{"compound": "Mo4S3Se2Te3", "space_group": "P3m1", "method": "PET-OMat-S (machine-learned potential)", "remark": "doubtful: it includes the strain energy of another functional's geometry", "formation energy per atom [eV/atom]": -0.54}
{"compound": "TiPtS2Se2", "space_group": "C2/m, No. 12", "method": "MACE-MPA-0 (machine-learned potential)", "remark": "doubtful: it includes the strain energy of another functional's geometry", "formation energy per atom [eV/atom]": -0.67}
{"compound": "ordered Sn0.125Ge0.875", "space_group": "I-42m, No. 121", "method": "GGA-PBEsol", "remark": "doubtful: it includes the strain energy of another functional's geometry", "formation energy per atom [eV/atom]": 0.02}
{"compound": "Sc2InAlO6 (scandium indium aluminum oxide)", "space_group": "R3, No. 146", "method": "SCAN", "remark": "doubtful: it includes the strain energy of another functional's geometry", "formation energy per atom [eV/atom]": -3.22}
{"compound": "Ta3Cr3C4 (tantalum chromium carbide)", "space_group": "P3m1, No. 156", "method": "GGA-PBE", "formation energy per atom [eV/atom]": -0.24}
{"compound": "In2Ga5As7 (indium gallium arsenide)", "space_group": "Cm, No. 8", "system": "Cm ordering, 48% unlike pairs", "method": "PET-MAD-S 1.6 (machine-learned potential)", "formation energy per atom [eV/atom]": -0.41}
{"compound": "BaAl2HfO6 (barium aluminum hafnium oxide)", "space_group": "I-42m, No. 121", "method": "revPBE", "remark": "doubtful: it includes the strain energy of another functional's geometry", "formation energy per atom [eV/atom]": -2.75}
{"compound": "Mg2SbI", "space_group": "R3m, No. 160", "method": "SevenNet-l3i5+D3(BJ) (machine-learned potential)", "formation energy per atom [eV/atom]": -0.59}
{"compound": "GeSSe", "space_group": "P-3m1, No. 164", "method": "PBE+D3(BJ)", "formation energy per atom [eV/atom]": -0.26}
{"compound": "Sn4Ge3Pb3", "space_group": "Imm2, No. 44", "method": "GGA-PBE", "formation energy per atom [eV/atom]": 0.16}
{"compound": "KNbCl6 (potassium niobium chloride)", "space_group": "I-4m2, No. 119", "method": "revPBE", "remark": "doubtful: it includes the strain energy of another functional's geometry", "formation energy per atom [eV/atom]": -1.43}
{"compound": "K2Mn3PdO6", "space_group": "R-3m", "method": "PBE+U", "formation energy per atom [eV/atom]": -1.55}
{"compound": "ordered Cu3Al0.5Ga0.5", "space_group": "Pmm2, No. 25", "method": "GGA-PBE", "remark": "doubtful: it includes the strain energy of another functional's geometry", "formation energy per atom [eV/atom]": -0.13}
{"compound": "BiSb3Se2Te4", "space_group": "Imm2, No. 44", "method": "MACE-MPA-0 (machine-learned potential)", "formation energy per atom [eV/atom]": -0.04}
{"compound": "ordered Ta0.5Nb0.5P", "space_group": "Cm, No. 8", "method": "rSCAN", "remark": "doubtful: it includes the strain energy of another functional's geometry", "formation energy per atom [eV/atom]": -1.10}
{"compound": "In3GaPAs3", "space_group": "R3m, No. 160", "method": "GGA-PBE", "formation energy per atom [eV/atom]": -0.23}
{"compound": "Cd3Hg3S5Se", "space_group": "P3m1, No. 156", "method": "GGA-PBEsol", "formation energy per atom [eV/atom]": -0.38}
{"compound": "ordered Sn0.25Si0.75C", "space_group": "Amm2, No. 38", "method": "PET-OMat-S (machine-learned potential)", "formation energy per atom [eV/atom]": 0.10}
{"compound": "GeSiN2O", "space_group": "Cc, No. 9", "method": "MACE-MPA-0 (machine-learned potential)", "formation energy per atom [eV/atom]": -1.18}
{"compound": "CoCu3Al intermetallic", "space_group": "P213, No. 198", "method": "GGA-PBE", "formation energy per atom [eV/atom]": -0.07}
{"compound": "Y2Sc2InGa2N7", "space_group": "Imm2, No. 44", "method": "r²SCAN", "formation energy per atom [eV/atom]": -1.14}
{"compound": "KScPb2O6 (potassium scandium lead oxide)", "space_group": "Amm2, No. 38", "method": "r²SCAN", "formation energy per atom [eV/atom]": -1.63}
{"compound": "InAuP2O6", "space_group": "C2, No. 5", "method": "PBE+D3(BJ)", "formation energy per atom [eV/atom]": -1.38}
{"compound": "Pb2GeSiO8", "space_group": "C2/m", "method": "SevenNet-l3i5 (machine-learned potential)", "formation energy per atom [eV/atom]": -1.32}
{"compound": "Sr3Hf2SnO9 (strontium hafnium tin oxide)", "space_group": "P4/mmm, No. 123", "method": "GGA-PBEsol", "formation energy per atom [eV/atom]": -3.09}
{"compound": "Be3CdO4 (beryllium cadmium oxide)", "space_group": "Amm2, No. 38", "method": "GGA-PBE", "formation energy per atom [eV/atom]": -2.07}
{"compound": "CoFe2O4 (cobalt iron oxide)", "space_group": "Fd-3m, No. 227", "lab value": "formation enthalpy = -1087.8 kJ/mol", "method": "WC", "remark": "doubtful: it includes the strain energy of another functional's geometry", "formation energy per atom [eV/atom]": -1.26}
{"compound": "Cd3Be2S5 (cadmium beryllium sulfide)", "space_group": "R3m, No. 160", "method": "PET-OMat-S (machine-learned potential)", "formation energy per atom [eV/atom]": -0.67}
{"compound": "CuAuGa2Se4 (copper gold gallium selenide)", "space_group": "I-4, No. 82", "method": "GGA-PBEsol", "formation energy per atom [eV/atom]": -0.38}
{"compound": "Ga6Al2P7As", "space_group": "P3m1, No. 156", "method": "PBEsol+D3(BJ)", "remark": "doubtful: it includes the strain energy of another functional's geometry", "formation energy per atom [eV/atom]": -0.36}
{"compound": "Ba2Sc2MnO6 (barium scandium manganese oxide)", "space_group": "I4/mmm, No. 139", "method": "GGA-PBE", "remark": "doubtful: it includes the strain energy of another functional's geometry", "formation energy per atom [eV/atom]": -2.64}
{"compound": "Li2ZnVF7 (lithium zinc vanadium fluoride)", "space_group": "Imma, No. 74", "method": "PBE+U", "formation energy per atom [eV/atom]": -2.97}